Task: estimate the DFT-r2SCAN result for Cr2Ni9Sn (P4/mmm).
Answer: average Bader volume of Cr 9.8 Å³, average Bader volume of Ni 11.6 Å³ and average Bader volume of Sn 14.5 Å³

Q: What does r2SCAN+rVV10 give for C5H14N2O7Se2V (P21)?
A: The average Bader volume of N is 10.6 Å³, the average Bader volume of H is 5.1 Å³, the average Bader volume of V is 8.2 Å³, the average Bader volume of C is 8.1 Å³, the average Bader volume of O is 16.7 Å³ and the average Bader volume of Se is 15.3 Å³.

Q: What does DFT-r2SCAN give for NdCo2P2 (I4/mmm)?
A: The average Bader volume of Nd is 17.8 Å³, the average Bader volume of Co is 11.3 Å³ and the average Bader volume of P is 16.9 Å³.

Task: estimate the DFT-r2SCAN result for Pt5As2 (C2/c).
Answer: average Bader volume of Pt 17.6 Å³ and average Bader volume of As 13.8 Å³

Q: What does DFT-r2SCAN give for MgIrPdSn (F-43m)?
A: The average Bader volume of Mg is 5.2 Å³, the average Bader volume of Ir is 24.3 Å³, the average Bader volume of Pd is 19.1 Å³ and the average Bader volume of Sn is 16.3 Å³.

Q: What does DFT-r2SCAN give for Co3Ir2 (C2/m)?
A: The average Bader volume of Co is 10.1 Å³ and the average Bader volume of Ir is 16.2 Å³.

Task: estimate the r2SCAN+rVV10 result for Cs2YScSe4 (P-3m1).
Answer: average Bader volume of Cs 35.6 Å³, average Bader volume of Y 15.1 Å³, average Bader volume of Sc 11.4 Å³ and average Bader volume of Se 36.2 Å³

Q: What does DFT-r2SCAN give for Nb5Sn (Cmmm)?
A: The average Bader volume of Nb is 17.7 Å³ and the average Bader volume of Sn is 22.6 Å³.